First-principles data

compound; system; theory; remark; O-Ir bond distance [angstrom]; oxygen–carbon bond distance to the adsorbate [angstrom]
0.25 ML O(fcc)/Ir(111)-(2×2); "surface O atom (bonded to Ir, and to C of the adsorbate; 0.7 Å above the adsorbate-free surface's top heavy atom) beside intact adsorbed acetylacetone (enol), coverage 0.98 × 10¹⁴ cm⁻²"; r²SCAN+rVV10; a bond of the surface opens; 1.99; 1.35